DFT results

1. PbAu3O6 (R-3, #148), temperature: 300: DFT-r2SCAN lattice thermal conductivity in its best direction at 300 K by the Boltzmann equation in r2SCAN 3.07 W/(m K), mean lattice thermal conductivity with one isotope of each element at 300 K by the Boltzmann equation in r2SCAN 2.31 W/(m K), share of the heat-carrying phonons' scattering that is by four-phonon collisions at 300 K by the Boltzmann equation in r2SCAN 10.0 %, free path beyond which half of the heat is carried at 300 K by the Boltzmann equation in r2SCAN 13.4 nm, lattice thermal conductivity along a at 300 K by the Boltzmann equation in r2SCAN 1.93 W/(m K), lattice thermal conductivity along b at 300 K by the Boltzmann equation in r2SCAN 1.93 W/(m K)
2. LiCaAl3N4 (I41/a): DFT-r2SCAN lattice thermal conductivity in its best direction at 300 K by the Boltzmann equation in r2SCAN 4.94 W/(m K)
3. CuPt-ordered GaAlAs2 (R3m, #160): DFT-r2SCAN lattice thermal conductivity in its best direction at 300 K by the Boltzmann equation in r2SCAN 46.24 W/(m K), rise in the lattice thermal conductivity in r2SCAN at 300 K with one isotope of each element 2.02 %
4. chalcopyrite MgSnAs2, temperature: 300, grain: 2: r²SCAN+rVV10 lattice thermal conductivity in its best direction at 300 K by the Boltzmann equation in r2SCAN 13.39 W/(m K), mean lattice thermal conductivity with one isotope of each element at 300 K by the Boltzmann equation in r2SCAN 13.24 W/(m K), share of the heat-carrying phonons' scattering that is by four-phonon collisions at 300 K by the Boltzmann equation in r2SCAN 11.3 %, free path beyond which half of the heat is carried at 300 K by the Boltzmann equation in r2SCAN 279.1 nm, lattice thermal conductivity along a at 300 K by the Boltzmann equation in r2SCAN 12.78 W/(m K), lattice thermal conductivity along b at 300 K by the Boltzmann equation in r2SCAN 12.78 W/(m K)
5. MgHg3S4 (I-42m, #121), temperature: 300: DFT-r2SCAN lattice thermal conductivity in its best direction at 300 K by the Boltzmann equation in r2SCAN 0.59 W/(m K), mean lattice thermal conductivity with one isotope of each element at 300 K by the Boltzmann equation in r2SCAN 0.57 W/(m K), share of the heat-carrying phonons' scattering that is by four-phonon collisions at 300 K by the Boltzmann equation in r2SCAN 48.0 %, free path beyond which half of the heat is carried at 300 K by the Boltzmann equation in r2SCAN 12.2 nm, lattice thermal conductivity along a at 300 K by the Boltzmann equation in r2SCAN 0.59 W/(m K), lattice thermal conductivity along b at 300 K by the Boltzmann equation in r2SCAN 0.59 W/(m K)
6. TlNbO4 (C2/c, #15), temperature: 300: DFT-r2SCAN lattice thermal conductivity in its best direction at 300 K by the Boltzmann equation in r2SCAN 3.01 W/(m K), mean lattice thermal conductivity with one isotope of each element at 300 K by the Boltzmann equation in r2SCAN 2.33 W/(m K), share of the heat-carrying phonons' scattering that is by four-phonon collisions at 300 K by the Boltzmann equation in r2SCAN 15.9 %, free path beyond which half of the heat is carried at 300 K by the Boltzmann equation in r2SCAN 3.1 nm, lattice thermal conductivity along a at 300 K by the Boltzmann equation in r2SCAN 2.74 W/(m K), lattice thermal conductivity along b at 300 K by the Boltzmann equation in r2SCAN 1.27 W/(m K)
7. MoTeSe (P-3m1, #164): r²SCAN+D4 lattice thermal conductivity in its best direction at 300 K by the Boltzmann equation in r2SCAN 31.88 W/(m K)
8. Mg3ZnS4 (Pmn21), temperature: 300: DFT-r2SCAN lattice thermal conductivity in its best direction at 300 K by the Boltzmann equation in r2SCAN 14.75 W/(m K), mean lattice thermal conductivity with one isotope of each element at 300 K by the Boltzmann equation in r2SCAN 14.71 W/(m K), share of the heat-carrying phonons' scattering that is by four-phonon collisions in r2SCAN at 300 K 9.2 %, free path beyond which half of the heat is carried at 300 K by the Boltzmann equation in r2SCAN 96.1 nm, lattice thermal conductivity along a at 300 K by the Boltzmann equation in r2SCAN 14.73 W/(m K), lattice thermal conductivity along b at 300 K by the Boltzmann equation in r2SCAN 12.61 W/(m K)
9. BaNb2O6 (Pbam, #55): DFT-r2SCAN lattice thermal conductivity in its best direction at 300 K by the Boltzmann equation in r2SCAN 7.36 W/(m K)
10. Li2SiO3 (Cmc2_1, #36): DFT-r2SCAN lattice thermal conductivity in its best direction at 300 K by the Boltzmann equation in r2SCAN 16.34 W/(m K)
11. orthorhombic SiSe2 (Ibam, #72), temperature: 300, grain: 1: r²SCAN+rVV10 lattice thermal conductivity in its best direction at 300 K by the Boltzmann equation in r2SCAN 15.07 W/(m K), mean lattice thermal conductivity with one isotope of each element at 300 K by the Boltzmann equation in r2SCAN 5.81 W/(m K), share of the heat-carrying phonons' scattering that is by four-phonon collisions at 300 K by the Boltzmann equation in r2SCAN 19.2 %, free path beyond which half of the heat is carried at 300 K by the Boltzmann equation in r2SCAN 20.4 nm, lattice thermal conductivity along a at 300 K by the Boltzmann equation in r2SCAN 0.71 W/(m K), lattice thermal conductivity along b at 300 K by the Boltzmann equation in r2SCAN 0.81 W/(m K)
12. ZrCuSiAs-type LaZnAsO (P4/nmm, #129): DFT-r2SCAN lattice thermal conductivity in its best direction at 300 K by the Boltzmann equation in r2SCAN 7.63 W/(m K), rise in the lattice thermal conductivity in r2SCAN at 300 K with one isotope of each element 0.7 %
13. GeVO4 (I41md), temperature: 300: DFT-r2SCAN (remark: without scattering by spins) lattice thermal conductivity in its best direction at 300 K by the Boltzmann equation in r2SCAN 18.38 W/(m K), mean lattice thermal conductivity with one isotope of each element at 300 K by the Boltzmann equation in r2SCAN 16.34 W/(m K), lattice thermal conductivity along a at 300 K by the Boltzmann equation in r2SCAN 15.04 W/(m K), lattice thermal conductivity along b at 300 K by the Boltzmann equation in r2SCAN 15.04 W/(m K), lattice thermal conductivity along c at 300 K by the Boltzmann equation in r2SCAN 18.38 W/(m K)
14. Ba2TeI2 (P-3m1, #164): r²SCAN+rVV10 lattice thermal conductivity in its best direction at 300 K by the Boltzmann equation in r2SCAN 1.11 W/(m K)
15. CaPbTe2 (R-3m), temperature: 300: DFT-r2SCAN lattice thermal conductivity in its best direction at 300 K by the Boltzmann equation in r2SCAN 1.40 W/(m K), mean lattice thermal conductivity with one isotope of each element at 300 K by the Boltzmann equation in r2SCAN 1.38 W/(m K), share of the heat-carrying phonons' scattering that is by four-phonon collisions at 300 K by the Boltzmann equation in r2SCAN 15.6 %, free path beyond which half of the heat is carried at 300 K by the Boltzmann equation in r2SCAN 15.6 nm, lattice thermal conductivity along a at 300 K by the Boltzmann equation in r2SCAN 1.36 W/(m K), lattice thermal conductivity along b at 300 K by the Boltzmann equation in r2SCAN 1.36 W/(m K)
16. Cd3BeTe4 (I-42m), temperature: 300: DFT-r2SCAN lattice thermal conductivity in its best direction at 300 K by the Boltzmann equation in r2SCAN 4.55 W/(m K), mean lattice thermal conductivity with one isotope of each element at 300 K by the Boltzmann equation in r2SCAN 4.38 W/(m K), share of the heat-carrying phonons' scattering that is by four-phonon collisions at 300 K by the Boltzmann equation in r2SCAN 20.4 %, free path beyond which half of the heat is carried at 300 K by the Boltzmann equation in r2SCAN 104.5 nm, lattice thermal conductivity along a at 300 K by the Boltzmann equation in r2SCAN 4.55 W/(m K), lattice thermal conductivity along b at 300 K by the Boltzmann equation in r2SCAN 4.55 W/(m K)
17. BaGeTeO6 (P312, #149), temperature: 300: DFT-r2SCAN lattice thermal conductivity in its best direction at 300 K by the Boltzmann equation in r2SCAN 10.12 W/(m K), mean lattice thermal conductivity with one isotope of each element at 300 K by the Boltzmann equation in r2SCAN 8.44 W/(m K), share of the heat-carrying phonons' scattering that is by four-phonon collisions at 300 K by the Boltzmann equation in r2SCAN 5.5 %, free path beyond which half of the heat is carried at 300 K by the Boltzmann equation in r2SCAN 27.2 nm, lattice thermal conductivity along a at 300 K by the Boltzmann equation in r2SCAN 10.12 W/(m K), lattice thermal conductivity along b at 300 K by the Boltzmann equation in r2SCAN 10.12 W/(m K)
18. Rb3AuGe4 (Pmmn): DFT-r2SCAN lattice thermal conductivity in its best direction at 300 K by the Boltzmann equation in r2SCAN 0.85 W/(m K)
19. La3GaO6 (Cmc2_1, #36): DFT-r2SCAN lattice thermal conductivity in its best direction at 300 K by the Boltzmann equation in r2SCAN 4.19 W/(m K)
20. CuBe2GaSe4 (I-42m): DFT-r2SCAN lattice thermal conductivity in its best direction at 300 K by the Boltzmann equation in r2SCAN 17.75 W/(m K)
21. AgBe2GaS4 (I-42m): DFT-r2SCAN lattice thermal conductivity in its best direction at 300 K by the Boltzmann equation in r2SCAN 8.33 W/(m K)
22. Zn2InPN4 (Pmn2_1, #31): DFT-r2SCAN lattice thermal conductivity in its best direction at 300 K by the Boltzmann equation in r2SCAN 31.46 W/(m K), rise in the lattice thermal conductivity in r2SCAN at 300 K with one isotope of each element 2.68 %
23. Ba2InNbO6 (Fm-3m): DFT-r2SCAN lattice thermal conductivity in its best direction at 300 K by the Boltzmann equation in r2SCAN 5.65 W/(m K)
24. BaSeF (Cmce), temperature: 300: DFT-r2SCAN lattice thermal conductivity in its best direction at 300 K by the Boltzmann equation in r2SCAN 1.84 W/(m K), mean lattice thermal conductivity with one isotope of each element at 300 K by the Boltzmann equation in r2SCAN 1.67 W/(m K), share of the heat-carrying phonons' scattering that is by four-phonon collisions at 300 K by the Boltzmann equation in r2SCAN 10.4 %, free path beyond which half of the heat is carried at 300 K by the Boltzmann equation in r2SCAN 15.2 nm, lattice thermal conductivity along a at 300 K by the Boltzmann equation in r2SCAN 1.35 W/(m K), lattice thermal conductivity along b at 300 K by the Boltzmann equation in r2SCAN 1.81 W/(m K)